Relaxed structures from a DFT study of the reaction Rh(acac)(CO)2* → Rh(CO)2* + acac* on Rh(211) precovered with 7.9 O per nm²

They can include metastable forms and reference structures, such as a clean host or a free molecule. Learned potentials proposed many of the starting structures, and made any amorphous part.

A slab (O14Rh120), relaxed in rev-vdW-DF2 with the first 60 atoms held:
134
Lattice="13.4753 0 0 -2.6951 13.2031 0 0 0 27.5" pbc="T T F"
Rh 6.738 0 6
Rh -0.27 1.32 6
Rh 6.199 2.641 6
Rh -0.808 3.961 6
Rh 5.66 5.281 6
Rh -1.347 6.601 6
Rh 5.121 7.922 6
Rh -1.887 9.242 6
Rh 4.582 10.562 6
Rh -2.426 11.883 6
Rh 2.156 0.44 6.778
Rh 8.624 1.76 6.778
Rh 1.617 3.081 6.778
Rh 8.085 4.401 6.778
Rh 1.078 5.721 6.778
Rh 7.546 7.042 6.778
Rh 0.539 8.362 6.778
Rh 7.007 9.682 6.778
Rh 0 11.002 6.778
Rh 6.468 12.323 6.778
Rh 11.05 0.88 7.556
Rh 4.043 2.2 7.556
Rh 10.511 3.521 7.556
Rh 3.504 4.841 7.556
Rh 9.972 6.161 7.556
Rh 2.965 7.482 7.556
Rh 9.433 8.802 7.556
Rh 2.426 10.122 7.556
Rh 8.894 11.443 7.556
Rh 1.887 12.763 7.556
Rh 0 0 8.334
Rh 6.468 1.32 8.334
Rh -0.539 2.641 8.334
Rh 5.929 3.961 8.334
Rh -1.078 5.281 8.334
Rh 5.39 6.601 8.334
Rh -1.617 7.922 8.334
Rh 4.851 9.242 8.334
Rh -2.156 10.562 8.334
Rh 4.312 11.883 8.334
Rh 8.894 0.44 9.112
Rh 1.887 1.76 9.112
Rh 8.355 3.081 9.112
Rh 1.347 4.401 9.112
Rh 7.816 5.721 9.112
Rh 0.808 7.042 9.112
Rh 7.277 8.362 9.112
Rh 0.27 9.682 9.112
Rh 6.738 11.002 9.112
Rh -0.269 12.323 9.112
Rh 4.312 0.88 9.89
Rh 10.78 2.2 9.89
Rh 3.773 3.521 9.89
Rh 10.241 4.841 9.89
Rh 3.234 6.161 9.89
Rh 9.702 7.482 9.89
Rh 2.695 8.802 9.89
Rh 9.163 10.122 9.89
Rh 2.156 11.443 9.89
Rh 8.624 12.763 9.89
Rh 12.656 3.974 10.619
Rh 5.651 5.249 10.643
Rh 12.106 6.63 10.637
Rh 5.117 7.904 10.612
Rh 11.032 11.902 10.644
Rh 4.041 13.185 10.643
Rh 13.19 1.355 10.658
Rh 6.19 2.614 10.687
Rh 11.561 9.269 10.677
Rh 4.57 10.531 10.667
Rh 2.148 0.455 11.38
Rh 8.087 4.38 11.367
Rh 1.066 5.745 11.402
Rh 7.532 7.016 11.404
Rh 0.52 8.382 11.38
Rh 6.976 9.653 11.423
Rh 6.462 12.307 11.382
Rh 8.603 1.738 11.46
Rh 1.587 3.088 11.463
Rh -0.044 11.003 11.458
Rh 11.046 0.87 12.152
Rh 4.038 2.219 12.172
Rh 10.48 3.532 12.204
Rh 3.517 4.839 12.158
Rh 9.967 6.145 12.201
Rh 2.938 7.489 12.183
Rh 9.434 8.771 12.165
Rh 2.394 10.134 12.165
Rh 8.866 11.431 12.187
Rh 1.876 12.773 12.189
Rh -1.057 5.358 12.901
Rh 5.397 6.523 12.913
Rh 13.43 0.112 12.974
Rh 4.872 9.11 13.041
Rh 4.324 11.762 12.985
Rh 6.499 1.206 13.074
Rh -0.54 2.783 13.059
Rh 5.904 3.887 13.126
Rh 11.778 7.962 13.072
Rh 11.253 10.659 13.082
Rh 1.314 4.568 13.738
Rh 7.785 5.631 13.687
Rh 0.772 7.148 13.732
Rh 7.279 8.245 13.714
Rh 6.776 10.871 13.743
Rh -0.281 12.409 13.742
Rh 8.924 0.359 13.821
Rh 8.408 3.013 13.786
Rh 1.83 1.894 13.869
Rh 0.185 9.816 13.864
O 1.026 0.266 14.634
Rh 4.263 1.104 14.609
Rh 10.807 2.033 14.554
Rh 3.723 3.701 14.557
Rh 3.364 6.407 14.591
Rh 9.639 7.236 14.636
Rh 2.674 9.011 14.586
Rh 9.111 9.87 14.637
Rh 2.225 11.733 14.639
O 5.41 11.895 14.643
Rh 8.808 12.534 14.633
O 7.085 4.104 14.733
Rh 10.8 4.717 14.72
O -0.605 8.161 14.702
O 4.361 8.099 14.801
O 5.929 0.225 14.856
O 12.189 3.312 14.915
O 10.359 11.293 14.858
O 2.373 4.951 15.376
O 1.396 10.17 15.429
O 10.148 0.451 15.45
O 2.957 2.144 15.529
O 8.208 8.381 15.47
O 10.406 6.074 15.893
